At the r2SCAN meta-GGA level, the 193Ir Mössbauer effect in IrRh2CoLa8 (space group P2/m) shows an Ir Mössbauer ΔEQ of 2.92 mm/s, a principal EFG component Vzz at the Ir site of 17.0 ×10²¹ V/m² and an asymmetry parameter of the electric field gradient at Ir of 0.86.

At the r²SCAN+rVV10 with HSE06 band edges level, the Ti2CCl2/1L BiOI contact (remark: this method failed a lab check: a barrier's change between two contacts, against spectra) shows an n-type Schottky barrier height of -0.133 eV.

According to r²SCAN with spin–orbit coupling, Pt2MoV (space group P4/mmm) has a local orbital moment on Mo for spin quantisation along the c axis of -0.009 μ_B and a m_orb(Mo) for M ∥ a of 0.012 μ_B.

At the r2SCAN meta-GGA level, BiInAu2 (space group Pm) shows an asymmetry parameter of the electric field gradient at Bi of 0.63.

At the HSE06 hybrid DFT level, a substitutional C dopant (C(P)) in black phosphorus (P) shows a (0/-) thermodynamic transition level below the conduction band edge of 0.52 eV.

According to r²SCAN with spin–orbit coupling, Ga2Ir2NiMnTi2 (space group P-4m2) has a local orbital moment on Ti for spin quantisation along the c axis of -0.008 μ_B, a local orbital moment on Mn for spin quantisation along the c axis of 0.056 μ_B, a local orbital moment on Ni for spin quantisation along the c axis of 0.028 μ_B, a m_orb(Ti) for M ∥ a of -0.019 μ_B and a m_orb(Mn) for M ∥ a of 0.029 μ_B.

At the r2SCAN meta-GGA level, PtNi2Ge (space group Cmcm) shows a principal EFG component Vzz at the Pt site of -2.26 ×10²¹ V/m² and an asymmetry parameter of the electric field gradient at Pt of 0.42.

According to r2SCAN meta-GGA, Sn2AuCa (space group Cmcm) has a principal EFG component Vzz at the Au site of 6.93 ×10²¹ V/m² and an asymmetry parameter of the electric field gradient at Au of 0.99.

At the r²SCAN with HSE06's shift level, a-SiAsTeSe (atomic ratio Si:As:Te:Se = 16:5:56:23) (remark: a learned potential made the glass; this method missed its lab check) shows an optical constant n at 1550 nm of 3.313.

According to r2SCAN meta-GGA, Rh2NiBa (space group R3m) has an energy above the hull (EAH) of 52 meV atom⁻¹.

At the r²SCAN with HSE06 band edges level, Co replacing W (Co(W)) in WLa6O12 (space group R-3) (at the allowed chemical potentials that minimize its formation energy) shows a defect formation energy with EF halfway between the VBM and CBM of 1.89 eV.

At the r2SCAN meta-GGA level, Sn6InIr4 (space group I-42m) shows a principal EFG component Vzz at the Ir site of -4.42 ×10²¹ V/m², an asymmetry parameter of the electric field gradient at Ir of 0.92, an absolute value of eQV_zz/h at the iridium nucleus of 87.3 MHz and a highest nuclear quadrupole resonance frequency of iridium of 49.4 MHz.

At the HSE06 with spin–orbit coupling level, electrons in the conduction band of strontium peroxide (space group I4/mmm) shows a Seebeck coefficient (1e+18 cm⁻³ doping, 900 K) of -590 μV K⁻¹, a Seebeck coefficient (1e+19 cm⁻³ doping, 900 K) of -393 μV K⁻¹, a Seebeck coefficient (1e+20 cm⁻³ doping, 900 K) of -204 μV K⁻¹ and a Seebeck coefficient (1e+21 cm⁻³ doping, 900 K) of -97 μV K⁻¹.

According to r²SCAN with spin–orbit coupling, Zn2Co9Y (space group P4/mbm) has a local orbital moment on Y for spin quantisation along the c axis of -0.015 μ_B and a m_orb(Y) for M ∥ a of -0.022 μ_B.

According to r²SCAN+rVV10 with HSE06 band edges, the half-Heusler TaRuSb(110)/rhombohedral double perovskite Ba2BiSbO6(10-14) interface (remark: this method missed its lab check) has a conduction band offset Ec(TaRuSb) − Ec(Ba2BiSbO6) of 0.12 eV.

At the HSE06 with spin–orbit coupling level, electrons in Mg4CdTe5 (space group P3m1) shows a maximum PF/τ at 300 K of 1.5 ×10¹⁰ W/(m K² s), a maximum PF/τ at 600 K of 2.9 ×10¹⁰ W/(m K² s) and a maximum PF/τ at 900 K of 6.6 ×10¹⁰ W/(m K² s).